Calculated properties

## NbLa2KO6 (C2/m), under biaxial strain of -1.5% in the (010) plane
HSE results
remark: without LO-TO splitting
highest phonon wavenumber at q = 0 (without LO–TO splitting): 825 cm⁻¹

## Tl3Ca3SeS2Cl3 (Cm), uniaxially strained by -2% along [100]
r²SCAN+rVV10 results
remark: without LO-TO splitting
highest phonon wavenumber at q = 0 (without LO–TO splitting): 261 cm⁻¹